DFT results

compound  space group  functional  average DOS within approximately ±0.2 eV of the Fermi level [states/eV per atom]
K₃Bi₂  C2/c  PBE  0.788